Simulation summary

compound & symmetry & system & theory & remark & isotropic hyperfine constant a of yttrium-89 [MHz] & A_dip(⁸⁹Y) (A∥ = A_iso + 2A_dip) [MHz] \\
\hline
cubic Y2O3 & Ia-3 & Ca on Y's site next to interstitial H, charge -1, spin 1/2, on the Y site with 6 O at a mean 2.28 Å, about C1 symmetry, nucleus: Y with 6 O at 2.24 to 2.33 Å and 1 H at 2.32 Å, 2.32 Å from the atom with the most spin & hybrid DFT (HSE06) & this charge is never the stable one; the isotropic part lacks core polarization & 9.56 & -0.36 \\